Simulation summary

r2SCAN + SOC run on Nd₂O₂Se (space group No. 164), holes finished: absolute Seebeck coefficient S(T = 300 K) at doping level N = 1e+18 cm⁻³ = 488 μV K⁻¹, absolute Seebeck coefficient S(T = 300 K) at doping level N = 1e+19 cm⁻³ = 294 μV K⁻¹, absolute Seebeck coefficient S(T = 300 K) at doping level N = 1e+20 cm⁻³ = 128 μV K⁻¹, absolute Seebeck coefficient S(T = 300 K) at doping level N = 1e+21 cm⁻³ = 38 μV K⁻¹
r2SCAN+rVV10 run on GeTe2F12 (space group Pnnm), at 300 K finished: a-axis lattice thermal conductivity = 0.48 W/m-K, phonon thermal conductivity along b = 0.80 W/m-K, lattice thermal conductivity along [001] = 0.85 W/m-K
HSE06 run on Y2ZnS4 (space group Fd-3m) finished: ε_inf = 5.46, index of refraction (n) = 2.34, optical birefringence = 0.000, sub-gap reflectivity R = 0.161, αel = 23.6 Å³ per formula unit
r2SCAN run on PtSi₃As₂ (space group No. 1) finished: centroid of the Pt-projected phonon DOS = 133 cm-1, centroid of the Si-projected phonon DOS = 337 cm-1, centroid of the As-projected phonon DOS = 199 cm-1
r2SCAN run on BaSrW₂O₈ (space group No. 119) finished: position of the strongest Raman peak = 335 cm-1, percentage contribution of the strongest mode to the total integrated Raman intensity = 23, Raman efficiency dS/dΩ of the most intense line = 88 ×10⁻⁹ per cm per sr, total Raman scattering efficiency = 380 ×10⁻⁹ per cm per sr, directionally averaged high-frequency permittivity = 2.91
HSE06 + SOC run on SrV₂O₆ (space group No. 21), holes (remark: The holes are so heavy that they may hop rather than move in bands, which the calculation assumes) finished: maximum power factor per unit relaxation time (PF/τ) at 300 K = 5.6 ×10¹⁰ W/(m K² s), maximum power factor per unit relaxation time (PF/τ) at 600 K = 7.1 ×10¹⁰ W/(m K² s), maximum power factor per unit relaxation time (PF/τ) at 900 K = 7.1 ×10¹⁰ W/(m K² s)
r2SCAN run on Cu₂ZnIn₂S₅ (space group No. 8) (remark: signs depend on the cell's orientation) finished: e11 coefficient = -0.16 C/m2, e12 coefficient = 0.05 C/m2, e13 coefficient = 0.13 C/m2, e15 coefficient = 0.20 C/m2, e24 coefficient = -0.27 C/m2, e26 coefficient = 0.08 C/m2
r2SCAN run on SrMgSi₂ (space group No. 62) (remark: without LO-TO splitting) finished: highest Γ-point phonon frequency = 434 cm-1